Computed values

| formula | symmetry | method | result |
|---|---|---|---|
| orthorhombic RhPTe | Pca2₁ | r2SCAN meta-GGA | mean atoms-in-molecules (AIM) charge on Rh -0.06 e; mean atoms-in-molecules (AIM) charge on P -0.09 e; mean atoms-in-molecules (AIM) charge on Te 0.15 e |
| tetragonal Cu₄Au₃ | I4/mmm | r2SCAN meta-GGA | mean atoms-in-molecules (AIM) charge on Cu 0.23 e; mean atoms-in-molecules (AIM) charge on Au -0.31 e |
| hexagonal ScZrCS | P6₃mc | r2SCAN meta-GGA | mean atoms-in-molecules (AIM) charge on Sc 1.70 e; mean atoms-in-molecules (AIM) charge on Zr 1.91 e; mean atoms-in-molecules (AIM) charge on C -2.20 e; mean atoms-in-molecules (AIM) charge on S -1.41 e |
| hexagonal BaGa₄O₇ | P6₃/m | r2SCAN meta-GGA | mean atoms-in-molecules (AIM) charge on Ba 1.63 e; mean atoms-in-molecules (AIM) charge on Ga 1.96 e; mean atoms-in-molecules (AIM) charge on O -1.35 e |
| KEuZnTe3 | Cmcm | r2SCAN+rVV10 | mean atoms-in-molecules (AIM) charge on K 0.81 e; mean atoms-in-molecules (AIM) charge on Eu 1.53 e; mean atoms-in-molecules (AIM) charge on Zn 0.51 e; mean atoms-in-molecules (AIM) charge on Te -0.95 e |
| Mg2TiRh4Sn | P4/mmm | r2SCAN meta-GGA | mean atoms-in-molecules (AIM) charge on Mg 1.60 e; mean atoms-in-molecules (AIM) charge on Ti 1.52 e; mean atoms-in-molecules (AIM) charge on Rh -1.30 e; mean atoms-in-molecules (AIM) charge on Sn 0.46 e |
| rhombohedral Ba₂BiBr | R3̄m | r2SCAN+rVV10 | mean atoms-in-molecules (AIM) charge on Ba 1.34 e; mean atoms-in-molecules (AIM) charge on Bi -1.80 e; mean atoms-in-molecules (AIM) charge on Br -0.88 e |
| tetragonal La₄YAg₅ | P4/mmm | r2SCAN meta-GGA | mean atoms-in-molecules (AIM) charge on La 1.31 e; mean atoms-in-molecules (AIM) charge on Y 1.60 e; mean atoms-in-molecules (AIM) charge on Ag -1.37 e |
| ScZrGa | P63/mmc | r2SCAN meta-GGA | mean atoms-in-molecules (AIM) charge on Sc 1.34 e; mean atoms-in-molecules (AIM) charge on Zr 0.59 e; mean atoms-in-molecules (AIM) charge on Ga -1.92 e |
| tetragonal TiPd | P4/mmm | r2SCAN meta-GGA | mean atoms-in-molecules (AIM) charge on Ti 1.26 e; mean atoms-in-molecules (AIM) charge on Pd -1.26 e |
| monoclinic CsRb₂K₂ReO₆ | C2/m | r2SCAN meta-GGA | mean atoms-in-molecules (AIM) charge on Cs 0.83 e; mean atoms-in-molecules (AIM) charge on Rb 0.83 e; mean atoms-in-molecules (AIM) charge on K 0.84 e; mean atoms-in-molecules (AIM) charge on Re 3.07 e; mean atoms-in-molecules (AIM) charge on O -1.21 e |
| tetragonal Zr₁₂TiZn₃ | P4/mmm | r2SCAN meta-GGA | mean atoms-in-molecules (AIM) charge on Zr 0.33 e; mean atoms-in-molecules (AIM) charge on Ti 0.19 e; mean atoms-in-molecules (AIM) charge on Zn -1.38 e |
| glaserite-type Tl₂MoO₄ | P3̄m1 | r2SCAN meta-GGA | mean atoms-in-molecules (AIM) charge on Tl 0.82 e; mean atoms-in-molecules (AIM) charge on Mo 2.66 e; mean atoms-in-molecules (AIM) charge on O -1.07 e |
| monoclinic Ag₂GaSn | P2₁/m | r2SCAN meta-GGA | mean atoms-in-molecules (AIM) charge on Ag -0.26 e; mean atoms-in-molecules (AIM) charge on Ga 0.26 e; mean atoms-in-molecules (AIM) charge on Sn 0.26 e |
| triclinic Bi₃O₂(PO₄)₂ | P1̄ | r2SCAN meta-GGA | mean atoms-in-molecules (AIM) charge on Bi 2.11 e; mean atoms-in-molecules (AIM) charge on P 3.86 e; mean atoms-in-molecules (AIM) charge on O -1.40 e |
| ReH7C2O5 | P-1 | r2SCAN+rVV10 | mean atoms-in-molecules (AIM) charge on Re 3.00 e; mean atoms-in-molecules (AIM) charge on H 0.15 e; mean atoms-in-molecules (AIM) charge on C 0.40 e; mean atoms-in-molecules (AIM) charge on O -0.98 e |
| tetragonal MgPd | P4/mmm | r2SCAN meta-GGA | mean atoms-in-molecules (AIM) charge on Mg 1.58 e; mean atoms-in-molecules (AIM) charge on Pd -1.58 e |
| Y10IrAl3 | P63/mmc | r2SCAN meta-GGA | mean atoms-in-molecules (AIM) charge on Y 1.01 e; mean atoms-in-molecules (AIM) charge on Ir -3.26 e; mean atoms-in-molecules (AIM) charge on Al -1.97 e |
| orthorhombic K₂Pt₃US₆ | Fmmm | r2SCAN meta-GGA | mean atoms-in-molecules (AIM) charge on K 0.87 e; mean atoms-in-molecules (AIM) charge on Pt 0.15 e; mean atoms-in-molecules (AIM) charge on U 2.08 e; mean atoms-in-molecules (AIM) charge on S -0.71 e |
| rhombohedral Fr₂NaGa₃F₁₂ | R3̄m | r2SCAN meta-GGA | mean atoms-in-molecules (AIM) charge on Fr 0.96 e; mean atoms-in-molecules (AIM) charge on Na 0.91 e; mean atoms-in-molecules (AIM) charge on Ga 2.21 e; mean atoms-in-molecules (AIM) charge on F -0.79 e |
| orthorhombic LaMg₃As₃ | Pnma | r2SCAN meta-GGA | mean atoms-in-molecules (AIM) charge on La 1.74 e; mean atoms-in-molecules (AIM) charge on Mg 1.59 e; mean atoms-in-molecules (AIM) charge on As -2.17 e |
| tetragonal CaRh₂Sb₂ | P4/nmm | r2SCAN meta-GGA | mean atoms-in-molecules (AIM) charge on Ca 1.45 e; mean atoms-in-molecules (AIM) charge on Rh -0.81 e; mean atoms-in-molecules (AIM) charge on Sb 0.09 e |
| orthorhombic Ba₂Ir₄Si₅ | Cmcm | r2SCAN meta-GGA | mean atoms-in-molecules (AIM) charge on Ba 1.26 e; mean atoms-in-molecules (AIM) charge on Ir -1.62 e; mean atoms-in-molecules (AIM) charge on Si 0.80 e |
| monoclinic Ti₂PdAu₆ | C2/m | r2SCAN meta-GGA | mean atoms-in-molecules (AIM) charge on Ti 1.52 e; mean atoms-in-molecules (AIM) charge on Pd -0.31 e; mean atoms-in-molecules (AIM) charge on Au -0.45 e |